With r²SCAN+rVV10, we obtain for C25H24AgN8O3P (space group P1) a per-atom electron population of the occupied O(2p) states of 4.5, an O 2p-band center vs. VBM (occupied states) of -3.05 eV, a per-atom electron population of the occupied N(2p) states of 3.2, a N 2p-band center vs. VBM (occupied states) of -4.97 eV, a per-atom electron population of the occupied H(1s) states of 0.7 and a H 1s-band center vs. VBM (occupied states) of -6.04 eV.
With r²SCAN, we obtain for Er3Rh3Ga8 (space group Immm) a per-atom electron population of the occupied Er(5d) states of 2.0, a centroid of the occupied Er 5d PDOS (E$_{F}$ = 0) of -2.73 eV, a per-atom electron population of the occupied Rh(4d) states of 8.4, a centroid of the occupied Rh 4d PDOS (E$_{F}$ = 0) of -2.65 eV, a per-atom electron population of the occupied Ga(4s) states of 1.0 and a centroid of the occupied Ga 4s PDOS (E$_{F}$ = 0) of -7.02 eV.